Calculated properties

| Compound | System | Theory | Remark | Specific resistance added to the clean boundary's [fΩ m²] | Specific resistance [fΩ m²] | Mean electron reflection probability [%] | Landauer conductance per area [×10¹⁵ S/m²] |
|---|---|---|---|---|---|---|---|
| F at the Σ3 (112)[1-10] coherent twin boundary in bcc Mo | interstitial, 1.37 solute atoms per nm² | LAK + Landauer transport | the same calculation in r2SCAN missed its lab check on pure metals' clean boundaries | 0.159 | 0.826 | 48.8 | 0.5904 |